First-principles data

* AlBa2O5Y (P21/c), (10-1) face, terminated by half a layer of Ba, with Ba, O, O, YO2, Al2O2, YO2, O, O, Ba and 2 Ba beneath: r2SCAN shift of the outer Ba atoms toward the vacuum, relative to the slab midplane -0.19 Å
* Pt3Sb (I4/mmm), (101) face, Pt-terminated, with Sb beneath: r2SCAN work function φ 4.75 eV
* SSe2Zn3 (Cc), Se-site N (NSe), site 4a at 0.38 0.08 0.13: r2SCAN with HSE06 band edges acceptor ionization energy (0/-1) 0.09 eV, (0/-1) defect level below the bottom of the conduction band 2.59 eV
* ordered In0.75Al0.25Sb (I-42m), Sb on the Al site (SbAl), in the growth that favours it most: r2SCAN+rVV10 with HSE06 band edges formation energy for E_F in the middle of the band gap 1.27 eV